DFT results

With PBEsol on rescaled r²SCAN geometries, we obtain for an unsupported (100) film with a thickness of 0.22 nm, made of cubic tantalum carbide [Fm-3m] (number of atomic layers N = 1) a highest atom-resolved magnetic moment of 0.58 μ_B, an algebraically smallest magnetic moment on any atom (largest moment defined as positive) of -0.05 μ_B and a sum of local magnetic moments per 2-atom cell of 0.53 μ_B.